trigonal BaSi2, uniaxial [0001] strain of +2.4%, laterally clamped / DFT (PBEsol) / density of states within about 0.2 eV of the Fermi energy 0.357 states/eV per atom / Fermi velocity averaged over the Fermi surface 5.954 10⁵ m/s / uniaxial normal stress (compression negative) 1.620 GPa
SrCuZnGa (space group R3m) / HSE06 hybrid DFT / density of states within about 0.2 eV of the Fermi energy 0.511 states/eV per atom / Fermi velocity averaged over the Fermi surface 5.482 10⁵ m/s